Simulation summary

tungsten-doped anatase TiO2 (I41/amd), 6.25% Ti-site substitution, 1.8×10²¹ cm⁻³, without spin-orbit coupling, periodic arrangement of neutral dopant atoms, undoped bulk r2SCAN cell dimensions by r2SCAN meta-GGA (remark: not checked against measurements) → M_rms·V_cell for dopant scattering of electrons (q = 0.66 Å⁻¹, states 0.12 eV from Ec) 72 eV Å³
InGaZnO4 in the R3m structure with 11.1% V occupancy of the Zn positions (dopant density 1.4×10²¹ cm⁻³), Ga and Zn ordered into separate layers, periodic impurities in the neutral charge state, lattice vectors from r2SCAN before doping, SOC off by r2SCAN meta-GGA (remark: not checked against measurements) → M_rms·V_cell for dopant scattering of electrons (q = 0.73 Å⁻¹, states 1.51 eV from Ec) 25 eV Å³
rutile GeO2 (P42/mnm) with Sb on 6.25% of the Ge sites (2.2×10²¹ cm⁻³), periodic array of neutral dopants, at the undoped r2SCAN lattice, no spin-orbit coupling by r2SCAN meta-GGA (remark: not checked against measurements) → M_rms·V_cell for dopant scattering of electrons (q = 0.90 Å⁻¹, states 1.89 eV from Ec) 84 eV Å³
Zn2SnO4 (P4122) with Ge at 1.5×10²¹ cm⁻³ on 12.5% of Sn sites, without spin-orbit coupling, periodic arrangement of neutral dopant atoms, undoped bulk r2SCAN cell dimensions by TASK on r2SCAN geometries (remark: not checked against measurements) → M_rms·V_cell for dopant scattering of electrons (q = 0.81 Å⁻¹, states 1.69 eV from Ec) 19 eV Å³
InP (F-43m) with B on 3.12% of the In sites (6.1×10²⁰ cm⁻³), periodic array of neutral dopants, at the undoped r2SCAN+rVV10 lattice, no spin-orbit coupling by r2SCAN meta-GGA (remark: not checked against measurements) → M_rms·V_cell for dopant scattering of electrons (q = 0.93 Å⁻¹, states 0.90 eV from Ec) 250 eV Å³
beta-Ga2O3 (C2/m) containing 3.2×10²¹ yttrium atoms per cubic centimeter in place of 8.33% of its gallium atoms, neutral impurity under periodic boundary conditions, site surrounded by 6 O, cell held at the undoped r2SCAN lattice, without spin-orbit coupling by LAK on r2SCAN geometries (remark: not checked against measurements) → M_rms·V_cell for dopant scattering of electrons (q = 0.87 Å⁻¹, states 1.74 eV from Ec) 25 eV Å³
GaAs (F-43m) with 6.25% of the As atoms replaced by P (1.4×10²¹ cm⁻³), without spin-orbit coupling, periodic arrangement of neutral dopant atoms, undoped bulk r2SCAN cell dimensions by r2SCAN meta-GGA (remark: not checked against measurements) → M_rms·V_cell for dopant scattering of electrons (q = 1.11 Å⁻¹, states 0.41 eV from Ec) 2 eV Å³
c-SrTiO3:Y (Pm-3m) with Y_Sr on 6.25% of Sr sites, 1.0×10²¹ cm⁻³, without spin-orbit coupling, periodic arrangement of neutral dopant atoms, undoped bulk r2SCAN cell dimensions by r2SCAN meta-GGA (remark: not checked against measurements; forms that distort the whole host were lower) → M_rms·V_cell for dopant scattering of electrons (q = 0.80 Å⁻¹, states 0.09 eV from Ec) 5 eV Å³